Formula & Space group & Method & Result \\
\hline
KNaPtF6 & P312, no. 149 & r2SCAN shifted to the HSE06 gap & direct optical absorption onset E_onset at 1 μm⁻¹ 5.18 eV; calculated blueshift of the absorption onset from the bandgap 0.10 eV; direct optical absorption onset E_onset at 10 μm⁻¹ 7.69 eV; direct absorption coefficient at 589 nm 0.00 per μm; limiting efficiency of a 0.5-micrometre-thick solar cell based on the direct absorption spectrum 0.0 % \\
La3Rh9P2 & P-3m1, no. 164 & DFT-r2SCAN & cell volume per atom 17.4 A^3/atom \\